Rh (Fm-3m), free-standing 1.1 nm thick (111) film, 5 atomic layers, with 8 O atoms/nm² adsorbed in an ordered layer on the top face, 300 K, current along [1-21] by PBEsol on rescaled r2SCAN geometries (remark: not checked against measurements; functionals differ widely on its moments) -> ballistic conductance per unit width 22.6 G₀/nm, area-normalized ballistic conductance 1.61 ×10¹⁵ S/m², ballistic conductance per area normalized to the bulk value 0.692, conductivity relative to bulk at the same constant relaxation time 0.498, fraction of the adsorbate-free film's ballistic conductance along the same lattice direction 0.863
AlTi (P4/mmm, No. 123), self-supporting film (orientation (111), thickness 0.23 nm), hkl and uvw in the 4-atom cell basis, number of atomic layers = 1, temperature 300 K, transport direction [1-10] by RPBE on rescaled r2SCAN geometries (remark: not checked against measurements) -> ballistic conductance per unit width 3.98 G₀/nm, area-normalized ballistic conductance 1.32 ×10¹⁵ S/m², ballistic conductance per area normalized to the bulk value 1.57, conductivity relative to bulk at the same constant relaxation time 1.82, majority-spin fraction of the ballistic conductance 57 %
Ir (Fm-3m, No. 225), self-supporting film (orientation (111), thickness 0.67 nm), 3 atomic layers thick, top surface covered by an ordered hydrogen overlayer at 7.8 atoms nm⁻², T = 300 K, current ∥ [10-1] by DFT (r2SCAN) (remark: not checked against measurements) -> ballistic-limit G/W (chemical potential shift Δμ = -0.2 eV) 14.0 G₀/nm, ballistic-limit G/W (chemical potential shift Δμ = -0.1 eV) 13.4 G₀/nm, ballistic-limit G/W (chemical potential shift Δμ = +0.1 eV) 12.9 G₀/nm, ballistic-limit G/W (chemical potential shift Δμ = +0.2 eV) 13.7 G₀/nm
TaN (P-6m2, No. 187), self-supporting film (orientation (11-20), thickness 0.44 nm), 3-monolayer film, J ∥ [1-100], 300 K by RPBE on rescaled r2SCAN geometries (remark: not checked against measurements) -> ballistic-limit G/W (chemical potential shift Δμ = -0.2 eV) 3.82 G₀/nm, ballistic-limit G/W (chemical potential shift Δμ = -0.1 eV) 3.42 G₀/nm, ballistic-limit G/W (chemical potential shift Δμ = +0.1 eV) 3.02 G₀/nm, ballistic-limit G/W (chemical potential shift Δμ = +0.2 eV) 3.29 G₀/nm
CoSi (P213, No. 198), self-supporting film (orientation (100), thickness 0.44 nm), 8-atomic-layer slab, Co/Si termination on both sides, each cleaved 0.87 Å above the next Co/Si layer, in-plane current along the more conductive <100> direction at 300 K by PBEsol + non-self-consistent spin-orbit coupling on rescaled r2SCAN geometries (remark: not checked against measurements; the relaxation wasn't fully converged; functionals differ widely on its moments) -> ballistic-limit G/W (chemical potential shift Δμ = -0.2 eV) 2.35 G₀/nm, ballistic-limit G/W (chemical potential shift Δμ = -0.1 eV) 1.76 G₀/nm, ballistic-limit G/W (chemical potential shift Δμ = +0.1 eV) 2.09 G₀/nm, ballistic-limit G/W (chemical potential shift Δμ = +0.2 eV) 2.72 G₀/nm
Pt (Fm-3m), free-standing 0.23 nm thick (111) film, 1 atomic layer, 300 K, current along [1-21] by DFT (PBEsol) (remark: not checked against measurements) -> ballistic conductance per unit width 7.39 G₀/nm, area-normalized ballistic conductance 2.53 ×10¹⁵ S/m², ballistic conductance per area normalized to the bulk value 1.17, conductivity relative to bulk at the same constant relaxation time 1.75
RuSi (Pm-3m, No. 221), self-supporting film (orientation (100), thickness 1.02 nm), thickness 7 atomic layers, two Si-terminated surfaces, T = 300 K, I ∥ [010] by DFT (r2SCAN) (remark: not checked against measurements; magnetic here, unlike the bulk, perhaps spuriously; functionals differ widely on its moments) -> ballistic conductance per unit width 7.02 G₀/nm, area-normalized ballistic conductance 0.533 ×10¹⁵ S/m², ballistic conductance per area normalized to the bulk value 1.23, conductivity relative to bulk at the same constant relaxation time 0.696, majority-spin fraction of the ballistic conductance 46 %
TiSi2 (Fddd, No. 70), self-supporting film (orientation (111), thickness 0.5 nm), 8-atomic-layer slab, Si termination on both sides, each truncated 0.28 Å above the underlying Si layer, current in the [1-10] direction at 300 K, axes chosen so that a < b < c by RPBE on rescaled r2SCAN geometries (remark: not checked against measurements; partly reconstructed from the ideal cut) -> ballistic-limit G/W (chemical potential shift Δμ = -0.2 eV) 2.16 G₀/nm, ballistic-limit G/W (chemical potential shift Δμ = -0.1 eV) 2.37 G₀/nm, ballistic-limit G/W (chemical potential shift Δμ = +0.1 eV) 1.76 G₀/nm, ballistic-limit G/W (chemical potential shift Δμ = +0.2 eV) 1.58 G₀/nm
Cu (Fm-3m), free-standing 3.93 nm thick (100) film, 22 atomic layers, 300 K, current along [001] by DFT (r2SCAN) (remark: not checked against measurements) -> ballistic-limit G/W (chemical potential shift Δμ = -0.2 eV) 52.9 G₀/nm, ballistic-limit G/W (chemical potential shift Δμ = -0.1 eV) 54.3 G₀/nm, ballistic-limit G/W (chemical potential shift Δμ = +0.1 eV) 55.7 G₀/nm, ballistic-limit G/W (chemical potential shift Δμ = +0.2 eV) 56.1 G₀/nm
Mo (Im-3m, No. 229), self-supporting film (orientation (100), thickness 1.1 nm), 7 atomic layers thick, top surface covered by an ordered fluorine overlayer at 10.1 atoms nm⁻², T = 300 K, current ∥ [001] by DFT (r2SCAN) (remark: not checked against measurements; its moments are unsure; a lower magnetic state may have been missed) -> ballistic-limit G/W (chemical potential shift Δμ = -0.2 eV) 11.6 G₀/nm, ballistic-limit G/W (chemical potential shift Δμ = -0.1 eV) 12.0 G₀/nm, ballistic-limit G/W (chemical potential shift Δμ = +0.1 eV) 13.7 G₀/nm, ballistic-limit G/W (chemical potential shift Δμ = +0.2 eV) 13.6 G₀/nm
AlRu (Pm-3m, No. 221), self-supporting film (orientation (100), thickness 0.75 nm), thickness 5 atomic layers, two Al-terminated surfaces, T = 300 K, I ∥ [010] by DFT (r2SCAN) (remark: not checked against measurements) -> ballistic conductance per unit width 4.80 G₀/nm, area-normalized ballistic conductance 0.499 ×10¹⁵ S/m², ballistic conductance per area normalized to the bulk value 0.394, conductivity relative to bulk at the same constant relaxation time 0.454
Al2Cu (I4/mcm, No. 140), self-supporting film (orientation (110), thickness 3.11 nm), atomic layers: 29, termination: Al on both faces, as-cut spacing to next Al layer: 1.35 Å, temperature: 300 K, transport direction: [001] by PBEsol on rescaled r2SCAN geometries (remark: not checked against measurements) -> ballistic-limit G/W (chemical potential shift Δμ = -0.2 eV) 33.8 G₀/nm, ballistic-limit G/W (chemical potential shift Δμ = -0.1 eV) 36.9 G₀/nm, ballistic-limit G/W (chemical potential shift Δμ = +0.1 eV) 36.4 G₀/nm, ballistic-limit G/W (chemical potential shift Δμ = +0.2 eV) 34.9 G₀/nm
TiN (Fm-3m, No. 225), self-supporting film (orientation (100), thickness 1.91 nm), 9-monolayer film, J ∥ [011], 300 K by PBEsol on rescaled r2SCAN geometries (remark: not checked against measurements) -> ballistic conductance per unit width 29.5 G₀/nm, area-normalized ballistic conductance 1.21 ×10¹⁵ S/m², ballistic conductance per area normalized to the bulk value 0.951, conductivity relative to bulk at the same constant relaxation time 0.914
ZrN (Fm-3m), free-standing 0.49 nm thick (110) film, 3 atomic layers, 300 K, current along [1-10] by PBEsol on rescaled r2SCAN geometries (remark: not checked against measurements) -> ballistic conductance per unit width 4.93 G₀/nm, area-normalized ballistic conductance 0.792 ×10¹⁵ S/m², ballistic conductance per area normalized to the bulk value 0.692, conductivity relative to bulk at the same constant relaxation time 0.347, majority-spin fraction of the ballistic conductance 64 %
Ta (Im-3m), free-standing 1.17 nm thick (110) film, 5 atomic layers, with 6.5 Cl atoms/nm² adsorbed in an ordered layer on the top face, 300 K, current along [1-1-1] by RPBE on rescaled r2SCAN geometries (remark: not checked against measurements) -> ballistic conductance per unit width 16.2 G₀/nm, area-normalized ballistic conductance 1.06 ×10¹⁵ S/m², ballistic conductance per area normalized to the bulk value 0.628, conductivity relative to bulk at the same constant relaxation time 0.411, fraction of the adsorbate-free film's ballistic conductance along the same lattice direction 0.869
AlNi (Pm-3m, No. 221), self-supporting film (orientation (110), thickness 2.23 nm), 11-monolayer film, J ∥ [001], 300 K by RPBE on rescaled r2SCAN geometries (remark: not checked against measurements) -> ballistic conductance per unit width 26.8 G₀/nm, area-normalized ballistic conductance 0.917 ×10¹⁵ S/m², ballistic conductance per area normalized to the bulk value 0.950, conductivity relative to bulk at the same constant relaxation time 0.807
MoP (P-6m2, No. 187), self-supporting film (orientation (0001), thickness 0.8 nm), 5 atomic layers thick, Mo-terminated top and bottom, top side covered with 5.5 ordered F adatoms per nm², current in the [11-20] direction at 300 K by DFT (r2SCAN) (remark: not checked against measurements) -> ballistic-limit G/W (chemical potential shift Δμ = -0.2 eV) 7.76 G₀/nm, ballistic-limit G/W (chemical potential shift Δμ = -0.1 eV) 6.85 G₀/nm, ballistic-limit G/W (chemical potential shift Δμ = +0.1 eV) 4.60 G₀/nm, ballistic-limit G/W (chemical potential shift Δμ = +0.2 eV) 4.30 G₀/nm
Nb (Im-3m, No. 229), self-supporting film (orientation (110), thickness 1.88 nm), 8-monolayer film, J ∥ [1-1-1], 300 K by RPBE on rescaled r2SCAN geometries (remark: not checked against measurements) -> ballistic conductance per unit width 33.7 G₀/nm, area-normalized ballistic conductance 1.38 ×10¹⁵ S/m², ballistic conductance per area normalized to the bulk value 0.753, conductivity relative to bulk at the same constant relaxation time 0.621
Co (Fm-3m, No. 225), self-supporting film (orientation (111), thickness 0.8 nm), 4-monolayer film, J ∥ [10-1], 300 K by DFT (PBEsol) (remark: not checked against measurements; a lower magnetic state may have been missed) -> ballistic conductance per unit width 13.2 G₀/nm, area-normalized ballistic conductance 1.28 ×10¹⁵ S/m², ballistic conductance per area normalized to the bulk value 0.768, conductivity relative to bulk at the same constant relaxation time 0.892, majority-spin fraction of the ballistic conductance 43 %
CoSi2 (Fm-3m, No. 225), self-supporting film (orientation (100), thickness 1.24 nm), 9 atomic layers thick, Si-terminated top and bottom, top side covered with 7.1 ordered H adatoms per nm², current in the [011] direction at 300 K by PBEsol on rescaled r2SCAN geometries (remark: not checked against measurements) -> ballistic conductance per unit width 12.9 G₀/nm, area-normalized ballistic conductance 0.808 ×10¹⁵ S/m², ballistic conductance per area normalized to the bulk value 1.00, conductivity relative to bulk at the same constant relaxation time 0.830, fraction of the adsorbate-free film's ballistic conductance along the same lattice direction 0.937
ScAl3 (Pm-3m, No. 221), self-supporting film (orientation (111), thickness 1.89 nm), 8-monolayer film, J ∥ [1-21], 300 K by PBEsol on rescaled r2SCAN geometries (remark: not checked against measurements) -> ballistic-limit G/W (chemical potential shift Δμ = -0.2 eV) 10.8 G₀/nm, ballistic-limit G/W (chemical potential shift Δμ = -0.1 eV) 10.8 G₀/nm, ballistic-limit G/W (chemical potential shift Δμ = +0.1 eV) 8.49 G₀/nm, ballistic-limit G/W (chemical potential shift Δμ = +0.2 eV) 9.22 G₀/nm
MoSi2 (I4/mmm, No. 139), self-supporting film (orientation (110), thickness 0.68 nm), 3 atomic layers thick, top surface covered by an ordered chlorine overlayer at 5.6 atoms nm⁻², T = 300 K, current ∥ [1-10] by DFT (r2SCAN) (remark: not checked against measurements) -> ballistic conductance per unit width 5.54 G₀/nm, area-normalized ballistic conductance 0.632 ×10¹⁵ S/m², ballistic conductance per area normalized to the bulk value 5.62, conductivity relative to bulk at the same constant relaxation time 3.05, fraction of the adsorbate-free film's ballistic conductance along the same lattice direction 0.968
NiSi2 (Fm-3m, No. 225), self-supporting film (orientation (111), thickness 1.24 nm), atomic layers: 12, termination: Si on Ni (both faces), unrelaxed first interlayer spacing: 0.78 Å, temperature: 300 K, current direction: [10-1] by PBEsol on rescaled r2SCAN geometries (remark: not checked against measurements) -> ballistic-limit G/W (chemical potential shift Δμ = -0.2 eV) 6.31 G₀/nm, ballistic-limit G/W (chemical potential shift Δμ = -0.1 eV) 6.64 G₀/nm, ballistic-limit G/W (chemical potential shift Δμ = +0.1 eV) 9.93 G₀/nm, ballistic-limit G/W (chemical potential shift Δμ = +0.2 eV) 10.2 G₀/nm
NbP (I41md), free-standing 0.66 nm thick (112) film, 6 atomic layers, unlike faces with the top one Nb-terminated, 300 K, current along [11-1] by PBEsol on rescaled r2SCAN geometries (remark: not checked against measurements; functionals differ widely on its moments) -> ballistic conductance per unit width 3.41 G₀/nm, area-normalized ballistic conductance 0.406 ×10¹⁵ S/m², ballistic conductance per area normalized to the bulk value 10.6, conductivity relative to bulk at the same constant relaxation time 5.41